Simulation summary

Formula & Symmetry & Functional & Shortest Hf–neighbor distance in the first coordination shell [Å] & Maximum distance from Hf to its first-shell neighbors [Å] \\
\hline
Hf$_{2}$NbVO$_{8}$F$_{2}$ & Cm & DFT (r2SCAN) & 1.960 & 2.154 \\